Calculated properties

ThCr2Si2-type Fe2Ge2Np by PBEsol (remark: doubtful) => formation energy per atom -0.14 eV per atom